First-principles data

With r²SCAN, we obtain for Na2BaSiO4 in I-42m, no. 121 a volume of 14.1 Å³/atom.